First-principles data

## tetragonal ordered Mg₀.₂₅Cd₀.₂₅Zn₀.₅S in I-42m, tetragonal, biaxial ε∥ = +0.75%, (001) plane
r²SCANh results
calculated minimum vertical band gap: 3.177 eV

## monoclinic Na₂LiCa₆N₃Se₃ in C2/m, monoclinic, under biaxial strain of +3% in the (100) plane, other dimensions fixed
HSE06 results
calculated minimum vertical band gap: 1.716 eV

## I2Br in C2
HSE06+D3 results
remark: doubtful: it relaxed to a cell whose proportions differ from the given one's by over 8%
calculated minimum vertical band gap: 2.556 eV
hole effective mass (harmonic mean over directions): 1.517 m0

## orthorhombic C₆H₂Cl₂N₂O in P2₁2₁2₁, orthorhombic
DD-r²SCANH results
calculated minimum vertical band gap: 4.289 eV

## MgWO4 in I41/a
TASK results
calculated minimum vertical band gap: 3.959 eV
measured: MgWO4 (wolframite, P2/c): band gap = 4.06 eV (direct, optical absorption)

## orthorhombic Ba₃Ti₂O₇ in Imm2, orthorhombic, biaxial ε∥ = -2%, (010) plane
LDA results
calculated minimum vertical band gap: 1.937 eV

## W3Se4Te2 in P3m1, at 3 GPa
HSE06+D3(BJ) results
calculated minimum vertical band gap: 1.301 eV

## cubic Cs₂LiYI₆ in Fm-3m, cubic, ε_[110] = -1%, uniaxial
B1WC results
calculated minimum vertical band gap: 3.963 eV
E(ε) − E(0): 0.351 meV atom⁻¹
uniaxial stress σ (positive in tension): -0.230 GPa